First-principles data

intermetallic RuTi (space group Pm-3m), vacancy-mediated Pd diffusion, substitutional on the Ti site, paired with a Ti vacancy, chemical potentials limited by the elemental phases or spontaneous vacancy formation, competing compounds neglected by PBEsol on r2SCAN geometries (remark: the same calculation in r2SCAN missed its lab check; may not be converged with the cell's size; an upper bound; diffusion in real samples may be far faster) => diffusion activation energy at the equilibrium vacancy concentration under Ru-rich conditions 5.22 eV, diffusion activation energy at the equilibrium vacancy concentration under Ti-rich conditions 6.73 eV
MoOF4* → MoOF3* + F* on Mo(110) already carrying 10.7 × 10¹⁴ CO/cm², in-plane cell area 1.12 nm² by r2SCAN+rVV10//rev-vdW-DF2 (remark: the same calculation in rev-vdW-DF2 missed its lab check on clean surfaces' barriers; a ligand has nearly left the adsorbed molecule) => forward activation barrier from the adsorbed reactant 0.34 eV
polar Pca2₁ phase of ZrO2 with 12.5 cat.% La and 6.25 cat.% Mo, cell and ions relaxed to zero stress, single Zr26La4Mo2O64 SQS cell by DFT (LDA) (remark: not checked against measurements) => average high-frequency dielectric constant ε∞ 5.64
amorphous In-Ga-Zn-O (In:Ga:Zn = 1:3:6), H atom (neighbours Zn at 1.62 Å (which has 3 O), Zn at 1.67 Å (3 O); nearest O at 2.63 and 2.64 Å) at an O vacancy holding one H (charge -1; as H on metal; the missing O was bonded to 1 Ga and 3 Zn; nearest metals Zn at 1.7 Å, Ga at 1.8 Å, Zn at 2.1 Å, Zn at 2.1 Å and Ga at 3.4 Å) by DFT-r2SCAN (remark: such values missed their lab check, which had only other elements; a learned potential made the glass; it may ionize in a larger cell; metals trap two of the electrons, and in HSE06 such forms are almost never as stable as charge +1) => ²H quadrupole coupling constant C_Q 0.064 MHz, EFG tensor asymmetry 0.59
wurtzite AlN (space group P63mc), Ca on Al's site next to Ti on Al's site, charge +1, spin 1/2, about C1 symmetry, nucleus: Al with 4 N at 1.85 to 1.90 Å, 1.9 Å from the atom with the most spin, the higher in isotropic coupling's size of 2 such by PBEsol on HSE06 geometries (remark: the isotropic part lacks core polarization) => a_iso(²⁷Al) -19.6 MHz, ²⁷Al dipolar hyperfine coupling b (A∥ = a_iso + 2b) 0.46 MHz
a Si vacancy near the interface of Hf0.5Zr0.5O2/SiO2 on Si(001), 7.2 Å into the Si from interface 1, the upper (001) face of Si against SiO2, at a site bonded to 4 Si by HISS (remark: one site in one model; a nearby site is lower; a lower state of another sort isn't counted; the same calculation in HSE06 missed its lab check) => +1/0 CTL with respect to the VBM of Si 0.56 eV
TiN(001)/m-HfO2(010)/TiN(001) stack, Ti atom (bonded to 4 N at 2.02 to 2.10 Å and 1 O at 2.35 Å; 2.2 Å from the defect's centre; in the electrode's outer plane) at an N vacancy (in the electrode's outer plane) in a stack by PBEsol ΔSCF on r2SCAN geometries (remark: atoms' shifts narrowly missed their lab check; one small model of the interface; the stack has a lower, rebuilt form) => Fermi-level-referenced Ti 2p3/2 binding energy (calibrated with one measured line) 455.19 eV, Ti 2p XPS chemical shift from the mean line of the electrode interior in the defect-free stack -0.33 eV, ΔE_init(Ti 2p) relative to the mean binding energy inside the electrode of the defect-free cell -0.29 eV, final-state shift ΔE_final(Ti 2p) from the defect-free electrode-interior average -0.04 eV
clean TiO2 anatase (101), ordered monolayer of the carboxylic acid C7HF5O2 (R-COOH → RCOO* + H*, R = pentafluorophenyl, H* on a surface anion), coverage 2.07 molecules nm⁻², 2 per surface cell by rev-vdW-DF2 (remark: this kind of calculation missed its lab check; such tilts were far too large) => avg. tail tilt vs. surface normal 51.5 deg
the gas-phase silylation SnCl4 + Si2Cl6 → Sn(SiCl3)Cl3 + SiCl4 by transition-state theory with Eckart tunneling on ωB97M-V//ωB97X-D3(BJ) (remark: not checked against measurements) => log₁₀ of the rate coefficient in cm³ molecule⁻¹ s⁻¹ at 100 °C in the high-pressure limit -52.4, log₁₀ of the rate coefficient in cm³ molecule⁻¹ s⁻¹ at 200 °C in the high-pressure limit -44.6, log₁₀ of the rate coefficient in cm³ molecule⁻¹ s⁻¹ at 300 °C in the high-pressure limit -39.4, log₁₀ of the rate coefficient in cm³ molecule⁻¹ s⁻¹ at 400 °C in the high-pressure limit -35.8
the reaction CH3CH2OH* → CH3CH2O* + H* on Rh(111) precovered with 1.9 (MeCp) per nm², 1.57 nm² cell by harmonic transition-state theory on r2SCAN+rVV10//rev-vdW-DF2 (remark: the same calculation in rev-vdW-DF2 missed its lab check on clean surfaces' barriers; any barrier to entering the layer is left out; the slab's lower magnetic state isn't used) => log10 of the probability of reaction per impinging gas molecule at 300 °C, provided the layer does not block it -1.3
reaction between neutral C3H4N2 and the [Ag(C3H4N2)(H2O)2]⁺ cation in water that yields [Ag(C3H4N2)2]⁺ and releases 2 H2O, ligand, in any protonation state: pyrazole by r2SCAN-D4/SMD//B3LYP-D4 with 12 explicit outer waters (remark: the same calculation in ωB97M-V/SMD missed its lab check; the method's mean absolute error on like measurements is 2.9 log units) => log K for binding at 25 °C 3.7
amorphous In-Zn oxide (In:Zn = 5:1), O atom (bonded to 3 In at 2.07 to 2.12 Å), defect-free, quenched sample 4 by r2SCAN with semicore states (remark: such values missed their lab check; a learned potential made the glass) => ¹⁷O quadrupole coupling C_Q (eQV_zz/h) 5.85 MHz
zinc-blende BN, O at the N position next to a missing B atom, charge -1, spin 1/2, about Cs symmetry, nucleus: N with 4 B at 1.56 to 1.59 Å, 2.44 Å from the atom with the most spin, mean of 2 alike by r2SCAN on HSE06 geometries (remark: in a test radical the isotropic part was over 25% off the all-electron value) => ¹⁴N isotropic hyperfine coupling constant 7.99 MHz, nitrogen-14 anisotropic hyperfine parameter (A∥ − a)/2 2.51 MHz
bond scission of adsorbed CCHCHCHCC that gives CCCHCHCC* and H* on iridium (100) by harmonic transition-state theory on RPBE//rev-vdW-DF2 => log10 kf(200 °C) in s⁻¹ 8.2, log10 kf(300 °C) in s⁻¹ 9.0, log10 kf(400 °C) in s⁻¹ 9.7, base-10 logarithm of the per-site reverse rate constant in s⁻¹ at 300 °C and unit coverages 5.6
Nb, V(Nb)-mediated Ta(Nb) diffusion, path: the lowest for long-range travel by DFT-PBEsol (remark: an unconfirmed saddle; this method missed its lab check) => activation volume for migration (positive when the barrier increases with pressure) -0.3 Å3
V_O–F pair near the orthorhombic Hf0.5Zr0.5O2(100)/amorphous SiO2 heterointerface, orthorhombic Hf0.5Zr0.5O2 side, distance to interface 1 = 1.8 Å by DFT-HSE06 (remark: one site in one model; not checked against measurements) => energy gain on capture of a free F atom (positive if bound) without change of the charge state +1 6.89 eV, energy gain on capture of a free F atom (positive if bound) without change of the charge state 0 5.80 eV, energy gain on capture of a free F atom (positive if bound) without change of the charge state -1 5.43 eV, binding energy (positive if bound) relative to a free F atom (Fermi level at the CBM of orthorhombic Hf0.5Zr0.5O2) 4.95 eV
CH3N(CH2)CH2CH2N adsorbed on Al-terminated Ni2Al3(10-11) by r2SCAN+rVV10//rev-vdW-DF2 (remark: the same calculation in rev-vdW-DF2 missed its lab check) => ΔEf (vs. CH4(g), NH3(g), H2(g)) 1.97 eV
the aqueous oxidation of the Ge-H bond of Ge(SiH3)2F-H (a cluster model of SiGe) by H2O2, 3 further explicit waters, etchant at 1 mol/L, an alternative to the lowest path found, one-step oxidation by r2SCAN-D4/SMD//B3LYP-D4 (remark: this method missed its lab check; ωB97M-V's barriers for Ge and SiGe are far above those from measured etch rates) => free energy of activation ΔG_act (25 °C, max. rise from reactants or any prior minimum) 107.7 kJ/mol
hydroxylated monoclinic ZrO2(001), with 7.5 bridging OH per nm², surface O atom (bonded to H and 2 Zr, and to Hf of the adsorbate; 0.2 Å above the adsorbate-free surface's top heavy atom) beside the adsorbed product of the step O-HfCl3* + H2O → O-HfCl2(OH)* + HCl (earlier: HfCl4 binds at O-H and loses Cl as HCl), coverage 0.93 per nm² by HSE06 ΔSCF on r2SCAN+rVV10 geometries (remark: its lab check passed, but had no case like this; the product may have lower forms) => O 1s core-level binding energy (CLBE, from the surface's pre-adsorption vacuum level, aligned to one measured peak) 537.13 eV, XPS chemical shift of O 1s from the substrate component 2.09 eV
bare Cu2O(111), C atom (in C3H7Cl2Si; bonded to 2 H, C and Si) of reacted Si(nPr)Cl3 (split into C3H7Cl2Si (on Cu and O) and Cl (on Cu)), coverage 0.81 per nm² by PBEsol ΔSCF on r2SCAN+rVV10 geometries (remark: not checked against measurements; another termination may be more stable; the surface is metastable, as it has a lower form; includes a rearrangement of the slab; other products may be lower) => core-level C 1s binding-energy shift (relative to C bonded to 2 H, C and Si in gaseous Si(nPr)Cl3) -0.63 eV
Ru(acac)2(CO)2 adsorbed on Ru(10-15) precovered with 10.6 B per nm², 1.69 nm² cell, acac: acetylacetonate by rev-vdW-DF2 (remark: this method missed its lab check on clean surfaces; the surface itself rearranges; the search may have missed a lower arrangement of the layer) => adsorption energy (negative values indicate binding) -2.88 eV
acid hydrolysis of the Si–N bond in the silicon nitride cluster model Si(NH2)3-NH2 by H3O⁺ in aqueous solution, no further explicit waters, etchant at 1 mol/L, associative path by ωB97M-V/C-PCM//B3LYP-D4 (remark: this method missed its lab check; the change with temperature is unreliable; with so few waters the barrier may be far off; ωB97M-V's Si-N barriers are far below those from measured etch rates) => per-bond log10 TST rate (rate in s⁻¹) for 1 M etchant at T = 80 °C 4.0, per-bond log10 TST rate (rate in s⁻¹) for 1 M etchant at T = 160 °C 5.4
O vacancy in the interfacial region between Al2O3 and the As-terminated In0.5Ga0.5As(001) substrate, 5.2 Å into the amorphous Al2O3 from interface 1, the upper As-terminated (001) face of In0.5Ga0.5As against Al2O3, total charge 0, reaction: the O vacancy + H2 → 2 H on its cations by HSE06 + transition-state theory with a kT/h prefactor (remark: one path at one site in one model; not checked against measurements) => order of magnitude, log10(k/s⁻¹), of the forward rate with zero-point vibrational energy correction at 125 °C 8.0, order of magnitude, log10(k/s⁻¹), of the forward rate with zero-point vibrational energy correction at 400 °C 10.2, log10 of the ZPE-corrected reverse rate constant in s⁻¹ at 125 °C -9.9, log10 of the ZPE-corrected reverse rate constant in s⁻¹ at 400 °C -0.3
wet-etch reaction in which aqueous F⁻ breaks the Si-Si bond of silicon modeled as a SiH2(SiH3)-SiH3 cluster, 2 extra explicit H2O, [etchant] = 1 M, associative pathway by ωB97M-V/SMD//B3LYP-D4 (remark: this method missed its lab check; no saddle was found, so a constrained structure stands in for it) => relative Gibbs energy of TS2 (Si-Si cleavage, 25 °C, separated reactants = 0) 80.7 kJ/mol
amorphous Ga2O3, O atom (bonded to 4 Ga; 2.93 Å from the defect) at interstitial H (charge -1; as a hydroxyl; nearest metals Ga at 2.4 Å, Ga at 2.6 Å, Ga at 2.8 Å, Ga at 2.8 Å and Ga at 2.9 Å) by HSE06 on r2SCAN geometries (remark: such values missed their lab check; a learned potential made the glass; metals trap two of the electrons; the sign means little, as η is near 1) => ¹⁷O quadrupole coupling C_Q (eQV_zz/h) 2.05 MHz
orthorhombic-phase Hf0.5Zr0.5O2 with TiN(111) top and bottom electrodes and 5.6 O atoms added per nm², added Si atom (bonded to 3 N at 1.78 to 1.86 Å and 2 O at 1.83 to 1.86 Å; in the electrode's outer plane that the polarization points towards) at Si on Ti's site (in the electrode's outer plane that the polarization points towards) in a stack by PBEsol ΔSCF on r2SCAN geometries (remark: atoms' shifts narrowly missed their lab check; one small model of the interface; the oxide has a head-to-head domain wall; the oxide's binding energies are probably too high) => Fermi-level-referenced Si 2p binding energy (calibrated with one measured line) 102.17 eV
splitting of surface-bound HCO into adsorbed CH and one oxygen adatom on the silicon-terminated (110) face of Mo3Si precovered with 11.1 carbon atoms per square nanometer, in-plane cell area 1.35 nm² by harmonic transition-state theory on r2SCAN+rVV10//rev-vdW-DF2 (remark: the same calculation in rev-vdW-DF2 missed its lab check on clean surfaces' barriers; the surface itself rearranges; the layer rearranges into a lower form than its reference; the layer has a lower arrangement that the search missed; counts from the reactant's rearranged layer; may include a further rebuilding of the surface) => log10 kf(200 °C) in s⁻¹ 2.5, log10 kf(300 °C) in s⁻¹ 4.4, log10 kf(400 °C) in s⁻¹ 5.8
clean aluminum (111) surface, ordered monolayer of the thiol C10H5F17S (R-SH → RS* + ½ H2, R = 1H,1H,2H,2H-perfluorodecyl) by rev-vdW-DF2 (remark: this kind of calculation missed its lab check) => coverage Γ of lowest E per molecule (tested at 2.42, 2.9 and 3.63) 2.42 molecules/nm²
gas-phase proton-transfer reaction SiHCl2N(CH3)2 + HCl → SiCl3N(CH3)2 + H2 by ωB97X-D3(BJ) => Δ‡S at 298 K and 1 bar (singlet PES, referenced to separated reactants) -153.4 J/(mol K), ZPVE term in the enthalpy barrier for the singlet channel with respect to infinitely separated reactants 2.5 kJ/mol
a bilayer of GaSe-type In2SSe (S-In-In-Se from the bottom) on InSe midway between AbbA BaaB and AbbA CbbC stacking, sites lettered from the bottom, anions in capitals, strained to a common lattice by optB86b-vdW (remark: not checked against measurements; sensitive to the choice of valence shells) => relative stacking energy (reference: AbbA BaaB) 17.12 meV per unit cell, perpendicular distance between facing atomic planes of neighbouring layers 3.106 Å
Hf1 O4 Si1 (space group I4_1/amd), P at the Si position next to Ti at the Hf position, charge -3, spin 1, about C1 symmetry, nucleus: P with 3 O at 1.56 to 1.60 Å and 1 Si at 2.33 Å, part of the defect, 2.88 Å from the atom with the most spin by DFT-HSE06 (remark: the isotropic part lacks core polarization) => ³¹P Fermi contact hyperfine constant 0.38 MHz, anisotropic part of the ³¹P hyperfine tensor, (A∥ − a_iso)/2 1.55 MHz
beta-Si3N4, Tc at the Si position, spin magnetic moments of 1 and 0 μB in charge states -2 and -3, respectively, metastable in charge state -3 by DFT-r2SCAN (remark: one charge is never the lowest (negative U); a lower electronic state was found; one charge would lose its carrier to a band; such values missed their lab check) => lattice relaxation energy in charge state -2, starting from the relaxed structure of charge state -3 0.87 eV, Huang–Rhys factor in charge state -2, starting from the geometry of charge state -3 30, effective harmonic phonon energy of the q = -2 potential energy curve in the -2/-3 configuration coordinate diagram 23 meV, lattice relaxation energy in charge state -3, starting from the relaxed structure of charge state -2 0.87 eV, Huang–Rhys factor in charge state -3, starting from the geometry of charge state -2 24, effective harmonic phonon energy of the q = -3 potential energy curve in the -2/-3 configuration coordinate diagram 29 meV